At the rev-vdW-DF2 level, the reaction NiCp(NO)* → Ni(Cp)* + NO* on Ni-terminated δ-Ni2Si(100) (axes b < a < c) precovered with 2.9 N(CH3)2 per nm² (surface cell area 1.05 nm²) (remark: the barrier may be too high, as the path starts above the reactants' lowest state; the layer rearranges into a higher form than its reference, and a lower one may exist) shows a Ni-O distance in the transition state (breaking bond) of 2.29 Å, a magnitude of the transition state's imaginary frequency (rigid slab) of 70 cm-1, a net Bader charge on the adsorbate in the transition state of -1.41 e and a zero-point correction to the forward barrier of -0.04 eV.